- gaseous Ir(Me-amd)(C2H4)2, Me-amd: N,N'-dimethylacetamidinato: PBE0-D3(BJ) dipole moment 3.35 D, HOMO energy -5.46 eV, calculated HOMO-LUMO gap 4.57 eV, zero-point energy 631.6 kJ/mol, standard entropy at 298 K 510 J/(mol K), harmonic wavenumber of the strongest infrared band 2996 cm-1
- OH⁻-mediated Si–N bond breaking in the Si(NH2)3-NHSiF3 cluster model of silicon nitride in water, 3 additional explicit H₂O, etchant at 1 mol L⁻¹, associative reaction path: r2SCAN-D4/SMD//B3LYP-D4 (remark: this method missed its lab check) Gibbs energy of the reactant complex relative to the separated reactants (25 °C) 13.5 kJ/mol, Gibbs energy of the first transition state relative to the separated reactants (Si-O forms and H transfer, 25 °C) 61.8 kJ/mol, Gibbs energy of the intermediate relative to the separated reactants (adduct, 25 °C) 26.1 kJ/mol, Gibbs energy of the second transition state relative to the separated reactants (Si-N breaks, 25 °C) 47.9 kJ/mol, Gibbs energy of the product complex relative to the separated reactants (25 °C) -23.9 kJ/mol
- InGaZnO4 in the amorphous phase, Ga atom (neighbours O at 1.79, 1.82, 1.94 and 2.06 Å; nearest metal Ga at 2.90 Å; 2.28 Å from the defect) at an O vacancy (charge +2; the missing O was bonded to 2 Ga and 1 Zn; nearest metals Zn at 1.6 Å, Ga at 2.3 Å, Ga at 2.3 Å, Ga at 2.6 Å and Ga at 3.2 Å): r2SCAN ΔSCF (remark: not checked against measurements; a learned potential made the glass; without the cell's charged background, about 0.2 eV higher per unit of positive charge) core-level Ga 2p binding-energy shift (relative to its element's mean in the defect-free film) 0.80 eV
- beta-silicon nitride [No. 176], Si-on-N antisite, N site surrounded by 3 Si atoms averaging 1.73 Å away, m_tot(q = +2) = 1 μB, m_tot(q = +1) = 0 μB: HISS mass-weighted displacement ΔQ between the charge states (+2/+1) 1.20 amu^½ Å, largest displacement of an atom between the charge states (+2/+1) 0.12 Å
- gas-phase reaction Ir(Me-amd)(cod) + NH3 → Ir(NH2)(cod) + HMe-amd, Me-amd: N,N'-dimethylacetamidinato, cod: 1,5-cyclooctadiene: ωB97M(2)//PBE0-D3(BJ) (remark: not checked against measurements; a species has a lower, rearranged form) reaction enthalpy at 298 K 166.3 kJ/mol
- amorphous mixed oxide of indium, gallium and zinc in the atomic proportions 2:2:1, O atom (bonded to 1 In and 2 Ga at 1.84 to 2.34 Å), defect-free, melt-quenched sample 1: r2SCAN with semicore states (remark: such values missed their lab check; a learned potential made the glass) quadrupole coupling C_Q of ¹⁷O 4.53 MHz
- the gas-phase dissociative ionization e⁻ + HfI(NMe2)2 → HfI(NMe2)⁺ + NMe2 + 2 e⁻: B2GP-PLYP-D3(BJ)//ωB97X-D3(BJ) (remark: not checked against measurements) thermochemical threshold energy at 0 K 10.37 eV
- amorphous Si2N2O substrate exposing 1.7 NH2, 3.4 OH and 3.4 NH sites per square nanometer, reaction O-[C3H9Si]* + MoO2Cl2 → O-MoOCl2(O[C3H9Si])* at a full inhibitor layer of (dimethylamino)trimethylsilane (bound by SiMe3(NMe2) + H* → SiC3H9* + C2H7N; 2.5 per nm²), less one molecule per cell,, in-plane cell area 1.18 nm², pressure of the gas 10 Pa: transition-state theory on r2SCAN+rVV10 (remark: not checked against measurements; an unconfirmed saddle; its edge-sharing tetrahedra may be unusually reactive; one patch of a glass that a learned potential made; the slab has a lower form; with estimated vibrations) log10 of the prefactor of the reaction from the adsorbed state in s⁻¹ (400 °C) 13.2, log10 of the rate constant of the reaction from the adsorbed state in s⁻¹ (400 °C) -3.7
- rhodium [No. 225], Ag_Rh at the (111) CTB: r2SCAN meta-GGA Bader charge of Ag (on the site nearest the fault plane) 0.06 e, distance from Ag to its nearest atom (on the site nearest the fault plane) 2.725 Å, Bader charge of Ag (far from the fault) 0.06 e, distance from Ag to its nearest atom (far from the fault) 2.724 Å, relaxation volume (far from the fault) 3.1 Å³
- OH-terminated α-cristobalite SiO2(101) bearing 4.9 single Si–OH groups per square nanometer, W atom (in Cl4W; bonded to 4 Cl, and to O of the surface) of the adsorbed product of the step O-H* + WCl5 → O-WCl4* + HCl, surface coverage 0.61 nm⁻²: r2SCAN ΔSCF on r2SCAN+rVV10 geometries (remark: its lab check passed, but had no case like this; its calibration, in a metal, may not carry over; the product may have lower forms; about the mean of a spin-split line; functionals disagree widely; less sure for a transition metal in a compound) core-level W 4f7/2 binding energy (from the vacuum level of the adsorbate-free surface, calibrated to one measured line) 41.54 eV
- Ru(dmbd) adsorbed on Ru(10-15), dmbd: 2,3-dimethylbutadiene: RPBE//rev-vdW-DF2 (remark: the same calculation in rev-vdW-DF2 missed its lab check) formation energy (against Ru(s), CH4(g) and H2(g)) 5.50 eV
- unsupported 6-cation-layer ZrO2 (001) slab cleaved from the monoclinic P21/c phase, clean slab: LDA on r2SCAN+rVV10 geometries (remark: not checked against measurements) surface energy (mean of both faces) 1.84 J/m², energy relative to the bulk monoclinic (P21/c) phase 513.7 meV per cation, magnitude of the difference between its faces' vacuum levels 0.00 eV
- Sc,Ta-codoped polar orthorhombic HfO2 (Pca2₁) with 12.5% Sc and 12.5% Ta on the cation sites, σ = 0, Hf24Sc4Ta4O64 SQS (one configuration), lowest path found for P reversal of 32 f.u., no constraint on the path: r2SCAN meta-GGA (remark: not checked against measurements) switching barrier 58.0 meV per formula unit
- diamond-cubic Ge [Fd-3m], interstitial Ta, in the lowest form on its migration path: HSE06 hybrid DFT (remark: the same calculation in r2SCAN missed its lab check) relaxation volume (charge +1, Fermi level at the valence band top) 14.2 Å³, relaxation volume (charge +1, Fermi level at the conduction band bottom) 22.3 Å³
- a-SiCN:H (39 at.% H, Si36N22C28H54), reaction Si-H + H2S → Si-SH + H2 of one molecule with one Si-H bond, at one 1.49 Å bond picked as typical, with the attacked Si bonded to H at 1.49, N at 1.73, N at 1.78 and C at 1.95 Å, and the leaving H to 1 Si: PBE0-D3(BJ) on r2SCAN+rVV10 geometries (remark: the same calculation in r2SCAN+rVV10 missed its lab check on reaction energies; the glass is a bond-switching model) reaction energy (from the free gas and the empty glass, with the by-product removed to the gas, negative if favourable) -0.15 eV
- gas-phase reaction Sc(NMe2)3 → ScH(NMe2)2 + MeN=CH2: ωB97M(2)//PBE0-D3(BJ) (remark: not checked against measurements) reaction enthalpy at 298 K 194.3 kJ/mol
- an isolated pair of neutral Be and F atoms, lowest electronic state found: scalar-relativistic r2SCAN highest occupied orbital energy (0.05 Å apart) -4.08 eV, highest occupied orbital energy (0.07 Å apart) -4.58 eV, highest occupied orbital energy (0.1 Å apart) -5.18 eV, highest occupied orbital energy (0.125 Å apart) -5.07 eV, highest occupied orbital energy (0.15 Å apart) -4.54 eV, highest occupied orbital energy (0.2 Å apart) -3.82 eV
- [TiO(H2O)5]²⁺(aq) + C2H5NO2(aq) ⇌ [TiO(C2H5NO2)(H2O)4]²⁺(aq) + H2O, ligand, in any protonation state: glycinate: PBE0-D3(BJ)/SMD//B3LYP-D4 with no outer waters (remark: not checked against measurements, and ωB97M-V/SMD's mean absolute error on binding constants is 8.1 log units) log10 of the equilibrium constant at 25 °C 5.0
- the gas-phase reaction Al(Me-amd)(CH3)2 → Al(CH3NC(CH3)NCH2)(CH3)2 + H, Me-amd: N,N'-dimethylacetamidinate: a collision-limit estimate on ωB97M(2)//PBE0-D3(BJ) with Lindemann falloff (remark: not checked against measurements) log10 of an upper bound on the rate constant in s⁻¹ (300 °C, in 100 Pa of N2) -17.1
- SiCl3OH* → SiCl2OH* + Cl* on the Si-terminated tetragonal MoSi2(112) surface: harmonic transition-state theory on RPBE//rev-vdW-DF2 (remark: the reactant is unbound in this method, so this means little) log10 of the forward rate constant in s⁻¹ (200 °C) 1.4, log10 of the forward rate constant in s⁻¹ (300 °C) 3.2, log10 of the forward rate constant in s⁻¹ (400 °C) 4.5
- tungsten [No. 229], pure shear stress on the (123) plane in the [11-1] direction: r2SCAN meta-GGA true shear stress (at 1.4% shear strain) 2.44 GPa, true shear stress (at 3.5% shear strain) 5.95 GPa, true shear stress (at 7% shear strain) 11.3 GPa, true shear stress (at 10.5% shear strain) 15.6 GPa, true shear stress (at 14% shear strain) 18.4 GPa, true shear stress (at 17.5% shear strain) 20.2 GPa
- unsupported 4-cation-layer (111) slab cleaved from ferroelectric o-HfO2 (Pca21), polarized along c, with OH⁻ and H⁺ bound to the positive and negative surfaces respectively, each at a coverage of 1 per 45 Å²: PBEsol on r2SCAN+rVV10 geometries (remark: not checked against measurements; sensitive to the arrangement of H) vacuum level at the polarization's positive face minus that at its negative face 0.41 eV
- vacant Si site near the SiO2/Si(001) interface (structural model 3), d = 8.8 Å into Si from interface 2, 4 bonded Si neighbours: r2SCAN meta-GGA (remark: one site in one model; the defect moves or rebonds away from this site; the same calculation in HSE06 missed its lab check) transition level above valence band of Si (0/-1) 0.46 eV
- gas-phase ion-pair formation e⁻ + c-C5HF7 → C5F7⁺ (SMILES FC1=[C]C(F)(F)C(F)(F)C1(F)F) (rearranged) + H⁻ + e⁻, parent molecule: 1,3,3,4,4,5,5-heptafluorocyclopentene: r2SCAN-D4//ωB97X-D3(BJ) (remark: not checked against measurements) thermochemical threshold energy at 0 K 12.10 eV